Simulation summary

CH3CH(CH3)OH(ads) → CH3CH(CH3)O(ads) + H(ads) on Ru(0001) at a CH3 precoverage of 5.9 nm⁻², periodic surface cell of 1.02 square nanometres by RPBE//rev-vdW-DF2 (remark: the reactant is unbound in this method, so this means little) -> activation barrier from the adsorbed reactant 0.70 eV
MoO2I2(ads) → MoO2I(ads) + I(ads) on Mo(321) at a CO precoverage of 7.2 nm⁻², periodic surface cell of 1.11 square nanometres by optB88-vdW//rev-vdW-DF2 (remark: the same calculation in rev-vdW-DF2 missed its lab check on clean surfaces' barriers; the layer rearranges into a higher form than its reference, and a lower one may exist; it may split as it lands; the saddle has no imaginary mode on a rigid slab; the surface itself rearranges) -> activation barrier from the adsorbed reactant 0.05 eV